## aqueous [Fe(H3SiO4)2(H2O)4]⁺, octahedral, sextet, ligand bound by 2 O, protonated at O ×6; ligand, in any protonation state: silicate
B3LYP-D4/C-PCM with no outer waters results
min. Fe–O bond length (ligand O): 1.873 Å
longest bond length from Fe to the ligand's O: 1.886 Å
shortest Fe–OH2 bond length: 2.118 Å
longest Fe–OH2 bond length: 2.178 Å